{"formula": "SnGeS2", "sg": "Cmc21", "xc": "rev-vdW-DF2", "calculated smallest direct gap [eV]": 1.004}